{"compound": "ZrSeTe", "space_group": "P3m1", "system": "on the lattice of PtSeTe", "method": "vdW-DF-C09", "mean Fermi velocity [10⁵ m/s]": 4.103}
{"compound": "NiAg3", "space_group": "Pm-3m", "method": "DFT-LDA", "mean Fermi velocity [10⁵ m/s]": 4.509}
{"compound": "ScPt", "space_group": "Pm-3m", "system": "constrained to the ScRu lattice", "method": "DFT (PBEsol)", "mean Fermi velocity [10⁵ m/s]": 7.974}
{"compound": "LiIr", "space_group": "P-6m2", "system": "strained +6.75% in shear between [0001] and [11-20]", "method": "DFT (PBE)", "remark": "doubtful", "mean Fermi velocity [10⁵ m/s]": 4.811}
{"compound": "Mn2SSe", "space_group": "P-6m2", "system": "10 GPa", "method": "DFT (PBE)", "mean Fermi velocity [10⁵ m/s]": 2.452, "largest spin moment on one atom [μB]": 2.489}
{"compound": "hafnium mononitride (HfN)", "space_group": "P63/mmc", "system": "uniaxial strain ε = +1.6% along [0001]", "method": "DFT (PBEsol)", "remark": "doubtful", "mean Fermi velocity [10⁵ m/s]": 6.412}
{"compound": "BiIn", "space_group": "P4/mmm", "method": "SCAN", "remark": "doubtful", "mean Fermi velocity [10⁵ m/s]": 10.21}
{"compound": "cubic rhenium trioxide", "system": "uniaxially strained by +2% along [001], zero transverse strain", "method": "DFT (PBE)", "mean Fermi velocity [10⁵ m/s]": 8.348, "energy relative to the unstrained cell [meV/atom]": 9.835, "uniaxial stress, positive in tension [GPa]": 11.29}
{"compound": "TiVSi2", "space_group": "Cmmm", "system": "8 GPa", "method": "DFT (PBE)", "remark": "doubtful", "mean Fermi velocity [10⁵ m/s]": 3.316}
{"compound": "NaCd3", "space_group": "Pm-3m", "method": "DFT (PBEsol)", "remark": "doubtful", "mean Fermi velocity [10⁵ m/s]": 11.55}
{"compound": "titanium(IV) sulfide (TiS2)", "space_group": "P-3m1", "system": "uniaxial strain ε = +2.4% along [1-100]", "method": "AM05", "mean Fermi velocity [10⁵ m/s]": 3.220}
{"compound": "niobium mononitride (NbN)", "space_group": "Fm-3m", "method": "r2SCAN meta-GGA", "mean Fermi velocity [10⁵ m/s]": 8.556}
{"compound": "TaGe", "space_group": "Fm-3m", "system": "on the lattice of HfGe", "method": "optB86b-vdW", "remark": "doubtful", "mean Fermi velocity [10⁵ m/s]": 5.455}
{"compound": "CaSi2", "space_group": "P-3m1", "system": "on the lattice of BaSi2", "method": "DFT (PBEsol)", "remark": "doubtful", "mean Fermi velocity [10⁵ m/s]": 6.000}
{"compound": "body-centered cubic elemental silver", "method": "DFT (PBE)", "mean Fermi velocity [10⁵ m/s]": 13.68, "elastic constant C11 [GPa]": 83.32, "elastic constant C12 [GPa]": 91.26, "elastic constant C44 [GPa]": 57.23}
{"compound": "AuNiPdSn", "space_group": "P3m1", "method": "DFT (PBE)", "remark": "doubtful", "mean Fermi velocity [10⁵ m/s]": 4.762}
{"compound": "Ga2NSb", "space_group": "P3m1", "method": "r2SCAN+rVV10", "remark": "doubtful", "mean Fermi velocity [10⁵ m/s]": 4.945}
{"compound": "rubidium triiodide (RbI3)", "space_group": "I4/mmm", "method": "AM05", "mean Fermi velocity [10⁵ m/s]": 4.858}
{"compound": "antimony (Sb)", "space_group": "Pm-3m", "system": "2 GPa", "method": "DFT (PBEsol)", "mean Fermi velocity [10⁵ m/s]": 16.41}
{"compound": "Pt2CuAl", "space_group": "P4/mmm", "system": "uniaxially strained by +3.6% along [001], zero transverse strain", "method": "r2SCAN+rVV10", "remark": "doubtful", "mean Fermi velocity [10⁵ m/s]": 5.749}
{"compound": "NiGaZn2", "space_group": "P4/mmm", "system": "+1.5% biaxial strain in the (001) plane", "method": "DFT (PBEsol)", "remark": "doubtful", "mean Fermi velocity [10⁵ m/s]": 7.036}
{"compound": "L10 NiCu", "space_group": "P4/mmm", "method": "optB88-vdW", "mean Fermi velocity [10⁵ m/s]": 2.786}
{"compound": "zirconium mononitride (ZrN)", "space_group": "P63/mmc", "system": "strained +1.5% in shear between [11-20] and [0001]", "method": "DFT-LDA", "remark": "doubtful", "mean Fermi velocity [10⁵ m/s]": 4.677}
{"compound": "NiAs-type nickel monosulfide", "system": "(11-20) biaxial strain, ε = +1.2%", "method": "r2SCAN meta-GGA", "remark": "doubtful", "mean Fermi velocity [10⁵ m/s]": 3.547}